Simulation summary

Calculations on the band of the O-H stretch of hydrogen-bonded OH bonded to Si (the higher in wavenumber of 2 such; one mode per cell) at the reacting site before the step O-H* + SiMe3(NC4H8) → O-SiMe2(NC4H8)* + CH4 on amorphous SiO2 with 4.1 OH/nm² (1.5 nm² per periodic cell) with r²SCAN+rVV10 (remark: such values missed their lab check in r2SCAN+rVV10; one small patch, and a learned potential made the glass; rough for a hydrogen-bonded group) yield an anharmonic wavenumber estimated from a Morse potential of 3393 cm-1.